1. Mg6Rh5Ga (Immm): DFT (r2SCAN) interband imaginary permittivity ε″ at 0.5 eV 69, interband imaginary permittivity ε″ at 0.75 eV 42, interband imaginary permittivity ε″ at 1 eV 36, interband imaginary permittivity ε″ at 1.25 eV 39, interband imaginary permittivity ε″ at 1.5 eV 30, interband imaginary permittivity ε″ at 2 eV 18
2. Ba3Pd4Al7 (C2/m): DFT (r2SCAN) interband imaginary permittivity ε″ at 3 eV 11, interband imaginary permittivity ε″ at 5 eV 4.7
3. TiNi4Ga3 (P4/mmm): DFT (r2SCAN) interband imaginary permittivity ε″ at 3 eV 14, interband imaginary permittivity ε″ at 5 eV 8.8
4. Ca2MgIn2 (P4/mbm): DFT (r2SCAN) interband imaginary permittivity ε″ at 3 eV 7.2, interband imaginary permittivity ε″ at 5 eV 4.9
5. VNiRuRh (Pmmm): DFT (r2SCAN) interband imaginary permittivity ε″ at 0.5 eV 51, interband imaginary permittivity ε″ at 0.75 eV 70, interband imaginary permittivity ε″ at 1 eV 81, interband imaginary permittivity ε″ at 1.25 eV 77, interband imaginary permittivity ε″ at 1.5 eV 68, interband imaginary permittivity ε″ at 2 eV 51
6. Ba2SnGeN (P21/m): r²SCAN+rVV10 interband imaginary permittivity ε″ at 3 eV 5.8, interband imaginary permittivity ε″ at 5 eV 6.8
7. Mo4SiB (P4/mcc): DFT (r2SCAN) interband imaginary permittivity ε″ at 0.5 eV 102, interband imaginary permittivity ε″ at 0.75 eV 52, interband imaginary permittivity ε″ at 1 eV 38, interband imaginary permittivity ε″ at 1.25 eV 28, interband imaginary permittivity ε″ at 1.5 eV 30, interband imaginary permittivity ε″ at 2 eV 28
8. NbPd12Ga3 (P4/mmm): DFT (r2SCAN) interband imaginary permittivity ε″ at 3 eV 18, interband imaginary permittivity ε″ at 5 eV 6.2
9. ZrNiPtAl (F-43m): DFT (r2SCAN) interband imaginary permittivity ε″ at 0.5 eV 55, interband imaginary permittivity ε″ at 0.75 eV 49, interband imaginary permittivity ε″ at 1 eV 23, interband imaginary permittivity ε″ at 1.25 eV 12, interband imaginary permittivity ε″ at 1.5 eV 8.1, interband imaginary permittivity ε″ at 2 eV 15
10. Sr2PtGa3Al4 (P-4m2): DFT (r2SCAN) interband imaginary permittivity ε″ at 0.5 eV 66, interband imaginary permittivity ε″ at 0.75 eV 38, interband imaginary permittivity ε″ at 1 eV 23, interband imaginary permittivity ε″ at 1.25 eV 15, interband imaginary permittivity ε″ at 1.5 eV 13, interband imaginary permittivity ε″ at 2 eV 25
11. AgInSn3 (C2/m): DFT (r2SCAN) interband imaginary permittivity ε″ at 3 eV 9.7, interband imaginary permittivity ε″ at 5 eV 2.4
12. SrPdAl9 (P63/mmc): DFT (r2SCAN) interband imaginary permittivity ε″ at 0.5 eV 63, interband imaginary permittivity ε″ at 0.75 eV 74, interband imaginary permittivity ε″ at 1 eV 62, interband imaginary permittivity ε″ at 1.25 eV 56, interband imaginary permittivity ε″ at 1.5 eV 43, interband imaginary permittivity ε″ at 2 eV 33
13. LaZnAlGe2 (P3m1): DFT (r2SCAN) interband imaginary permittivity ε″ at 0.5 eV 2.9, interband imaginary permittivity ε″ at 0.75 eV 12, interband imaginary permittivity ε″ at 1 eV 21, interband imaginary permittivity ε″ at 1.25 eV 20, interband imaginary permittivity ε″ at 1.5 eV 20, interband imaginary permittivity ε″ at 2 eV 17
14. Ca2RhIrN2 (Pmmm): DFT (r2SCAN) interband imaginary permittivity ε″ at 3 eV 11, interband imaginary permittivity ε″ at 5 eV 3.9
15. Fe2PtCu (P4/mmm): DFT (r2SCAN) interband imaginary permittivity ε″ at 0.5 eV 35, interband imaginary permittivity ε″ at 0.75 eV 35, interband imaginary permittivity ε″ at 1 eV 53, interband imaginary permittivity ε″ at 1.25 eV 40, interband imaginary permittivity ε″ at 1.5 eV 29, interband imaginary permittivity ε″ at 2 eV 22
16. Pd8Sb (I4/mmm): DFT (r2SCAN) interband imaginary permittivity ε″ at 0.5 eV 124, interband imaginary permittivity ε″ at 0.75 eV 69, interband imaginary permittivity ε″ at 1 eV 44, interband imaginary permittivity ε″ at 1.25 eV 32, interband imaginary permittivity ε″ at 1.5 eV 26, interband imaginary permittivity ε″ at 2 eV 19